Q: What does r2SCAN+rVV10 give for the band of the symmetric Hf-O stretch of OH bonded to two Hf (2 modes per cell) at the reacting site after the step O-H* + HfCl4 → O-HfCl3* + HCl on a-HfO2 surface at a coverage of 6.7 OH/nm² (1.2 nm² supercell) (remark: not checked against measurements; one small patch, and a learned potential made the glass; the product may have lower forms; less sure, as it couples to atoms that were held)?
A: The IR band intensity per simulation cell (electric field along the surface normal) is 6.8 km/mol.

Q: What does transition-state theory with Eckart tunneling on PBE0-D3(BJ)//ωB97X-D3(BJ) give for the gas-phase reaction Sn(CH3)4 + HCl → Sn(CH3)3Cl + CH4 (remark: the same calculation in ωB97M-V missed its lab check on rates)?
A: The log10(k_∞/cm³ molecule⁻¹ s⁻¹) at 100 °C is -22.9, the log10(k_∞/cm³ molecule⁻¹ s⁻¹) at 200 °C is -20.7, the log10(k_∞/cm³ molecule⁻¹ s⁻¹) at 300 °C is -19.3 and the log10(k_∞/cm³ molecule⁻¹ s⁻¹) at 400 °C is -18.2.

Task: estimate the ωB97M-V/SMD//B3LYP-D4 result for the first intermediate in the aqueous cleavage of the Si-O bond of Si(C6H5)(OH)2-OSiH3 (a cluster model of a low-k film or a silane's monolayer) by water (helped by H3PO4) (3 further explicit waters, etchant at 1 mol/L, associative path; at this point: adduct).
Answer: Wiberg bond order between the central Si and the leaving O 0.58, IAO partial charge of the central Si 1.77 e and IAO charge q(O) of the leaving atom -0.99 e

Task: estimate the LAK on r2SCAN geometries result for an O atom (bonded to 2 In and 2 Ga at 2.10 to 2.32 Å) in amorphous In-Ga-Zn oxide (In:Ga:Zn = 3:2:1) (defect-free, quenched sample 5) (remark: such values missed their lab check; a learned potential made the glass).
Answer: ¹⁷O QCC (C_Q) 2.17 MHz

Q: What does PBEsol on HSE06 geometries give for a Rh interstitial in β-silicon nitride (charge +2, spin 1/2, about Ci symmetry, nucleus: N with 3 Si at 1.78 to 1.80 Å and 1 Rh at 2.29 Å, 2.29 Å from the atom with the most spin, mean of 2 alike, the lower in isotropic coupling's size of 2 such) (remark: the sign means little, as η is near 1)?
A: The ¹⁴N quadrupole coupling constant e²qQ/h is -0.67 MHz.

Task: estimate the r²SCAN result for a Zn atom (bonded to 4 O; 3.40 Å from the defect) at interstitial H (charge +1; as a hydroxyl; nearest metals Zn at 2.5 Å, In at 2.6 Å, Zn at 2.6 Å, Zn at 2.6 Å and In at 3.0 Å) in amorphous In-Zn oxide (In:Zn = 1:2) (remark: such values missed their lab check; a learned potential made the glass; includes a lasting rearrangement of the glass).
Answer: QCC C_Q for Zn-67 19.4 MHz and asymmetry parameter of the nuclear quadrupole interaction 0.16

Q: What does ωB97M(2) with measured sublimation enthalpies give for the reaction Mo(acac)3(g) + 15/16 Si2H6(g) → Mo(s) + 15/8 SiH3OC(CH3)(CHC(CH3)(O))(g) + 9/16 CH2CCHCCH(g) + 9/16 CH3CHO(g) + 27/16 HCHO(g) (acac: acetylacetonate) (remark: the same calculation in ωB97M-V missed its lab check)?
A: The Δ_rH(298 K) is 4.00 eV.

Q: What does HSE06 give for one H substituting for O in amorphous In-Ga-Zn oxide (In:Ga:Zn = 1:1:2) (mean over 3 sites in a 2 In + 2 Zn environment) (remark: a learned potential made the glass; not checked against measurements)?
A: The insertion energy per H into the vacancy from H2 gas, empty charge state +2, filled charge state +1, E_F = CBM (negative means favourable) is -0.93 eV.